First-principles data

Q: What does optB88-vdW//rev-vdW-DF2 give for the reaction CH3NH2* → CH2NH2* + H* on Al/Rh-terminated RhAl(110) (remark: not checked against measurements)?
A: The reaction energy E_rxn, non-interacting separate adsorbates is 0.27 eV.